DFT results

Q: What does r²SCAN on HSE06 geometries give for a strontium-on-hafnium substitution neighboring the oxygen vacancy (SrHf–VO) in HfZrO4 (Pc, #7) (polar orthorhombic phase, Hf and Zr in alternate (001) planes, charge +1, spin 1/2, on the O site with 2 Hf and 1 Zr at a mean 2.11 Å, about C1 symmetry, nucleus: Hf with 8 O at 2.05 to 2.83 Å, 2.83 Å from the atom with the most spin) (remark: this charge is never the stable one)?
A: The N↑ − N↓ in the atom's Voronoi cell is -0.007 electrons.

Task: estimate the PBEsol on HSE06 geometries result for a boron-on-germanium substitution neighboring interstitial fluorine (B_Ge–F_i) in zinc blende SiGe (F-43m, #216) (an ordered alloy, charge -1, spin 1/2, about Cs symmetry, nucleus: Si with 4 Ge at 2.39 to 2.40 Å, 5.51 Å from the atom with the most spin) (remark: this charge is never the stable one; probably depends on the cell's size).
Answer: N↑ − N↓ in the atom's Voronoi cell 0.029 electrons

Q: What does DD-PBE0 on HSE06 geometries give for a zinc-on-gallium substitution neighboring a zirconium-on-gallium substitution (ZnGa–ZrGa) in monoclinic Ga2O3 (charge +1, spin 1/2, on the Ga site with 4 O at a mean 1.84 Å and the Ga site with 6 O at a mean 2.00 Å, about C1 symmetry, nucleus: Ga with 6 O at 1.92 to 2.06 Å, 2.02 Å from the atom with the most spin)?
A: The N↑ − N↓ in the atom's Voronoi cell is -0.005 electrons.

Q: What does HSE06 give for Ga on Sn's site next to a vacancy of O in rutile SnO2 (P42/mnm) (charge +2, spin 1/2, about Cs symmetry, nucleus: Sn with 6 O at 2.04 to 2.08 Å, 4.7 Å from the atom with the most spin)?
A: The N↑ − N↓ in the atom's Voronoi cell is 0.000 electrons.

Task: estimate the DD-PBE0 on HSE06 geometries result for F on O's site next to a vacancy of O in HfO2 (Pca21) (charge 0, spin 1/2, on the O site with 3 Hf at a mean 2.10 Å and the O site with 4 Hf at a mean 2.18 Å, about C1 symmetry, nucleus: Hf with 6 O at 2.03 to 2.23 Å, 3.35 Å from the atom with the most spin) (remark: the electron may be partly the host's own).
Answer: N↑ − N↓ in the atom's Voronoi cell 0.129 electrons

Task: estimate the DD-PBE0 on HSE06 geometries result for a rhodium-on-silicon substitution (RhSi) in 4H-SiC (4H polytype, charge -2, spin 3/2, on the hexagonal site of Si, about C3v symmetry, nucleus: Si with 4 C at 1.82 to 1.91 Å, 3.09 Å from the atom with the most spin, mean of 3 alike).
Answer: N↑ − N↓ in the atom's Voronoi cell 0.024 electrons

Task: estimate the r²SCAN on HSE06 geometries result for a zirconium-on-aluminum substitution neighboring the nitrogen vacancy (ZrAl–VN) in wurtzite AlN (P63mc, #186) (charge 0, spin 1, about Cs symmetry, nucleus: N with 4 Al at 1.87 to 1.91 Å, 3.56 Å from the atom with the most spin, mean of 2 alike).
Answer: N↑ − N↓ in the atom's Voronoi cell 0.062 electrons

Q: What does DD-PBE0 on HSE06 geometries give for a copper-on-germanium substitution (CuGe) in rutile GeO2 (P42/mnm, #136) (charge -2, spin 1/2, about C2h symmetry, nucleus: Ge with 6 O at 1.83 to 1.96 Å, 3.38 Å from the atom with the most spin, mean of 2 alike)?
A: The N↑ − N↓ in the atom's Voronoi cell is 0.002 electrons.